DFT results

Within r²SCAN, Nb4GaGeC2 (P-6m2, No. 187) is found to have a bare plasma frequency ωpl of 4.19 eV, a vF,rms of 5.42 ×10⁵ m/s, a bulk resistivity × electron mean free path of 16.0 ×10⁻¹⁶ Ω m², a minimum unscreened plasma frequency of 2.87 eV, a largest principal value of ωp of 4.71 eV and a ρλ product along the best axis of 12.7 ×10⁻¹⁶ Ω m².
Within r2SCAN + SOC, C6H6N2OS2 (P21, No. 4) is found to have a spin-splitting energy ΔE (VB) of 0.00 meV and a conduction band spin-splitting energy of 0.00 meV.
Within r2SCAN+rVV10, SrBi (C2/m) is found to have an ε2 at 3 eV excluding the intraband (Drude) term of 11 and an ε2 at 5 eV excluding the intraband (Drude) term of 7.1.
Hf2PtAu3 (P4mm, No. 99) was studied in r²SCAN, where its C_abs/V of a small sphere in water (400–700 nm) equals 8.8 μm²/μm³ and its C_abs/V of a small sphere in water (700–1350 nm) equals 5.4 μm²/μm³.
La4Sn2Sb (I-42d, No. 122) was studied in r²SCAN, where its density of electronic states at εF equals 0.85 per eV per atom.
La5W2O12 (C2/m, No. 12) was studied in r2SCAN+U, where its G-modulus equals 60.2 GPa, its Young's modulus equals 159 GPa, its transverse contraction ratio equals 0.32, its density ρ equals 7.13 g/cm³, its K equals 150 GPa and its AU equals 0.24.
Within r2SCAN+rVV10 shifted to the HSE06 gap, TlIn2PaBr8 (P2/m) is found to have a refractive index (589 nm, 25° from c) of 1.83, a refractive index n along [010] at λ = 589 nm of 2.08 and a RI at 589 nm (vibration direction 22° from a) of 2.23.
Within HSE06, SrGe2O5 (Cmce, No. 64) is found to have a computed band-gap energy of 4.12 eV.
Within r²SCAN, InAlWO6 (P-31c, No. 163) is found to have an O quadrupolar coupling magnitude of 2.52 MHz and a frequency of the uppermost O NQR line of 0.703 MHz.
Within r²SCAN, BaPd3P2 (C2/m, No. 12) is found to have a mean Bader basin volume V_Bader of Ba of 24.2 Å^3, a mean Bader basin volume V_Bader of Pd of 17.1 Å^3 and a mean Bader basin volume V_Bader of P of 17.6 Å^3.
Within r²SCAN, WCr3Ir4 (I4/mmm, No. 139) is found to have a maximum local spin magnetic moment μ_spin within a sphere of 2.73 μ_B.
Within r2SCAN+rVV10, C12H14N4O4Zn (C2/c, No. 15) is found to have an energy above the hull (EAH) of 168 meV/atom, an atomisation energy per atom of 4.83 eV atom⁻¹ and a density ρ of 1.67 g/cm³.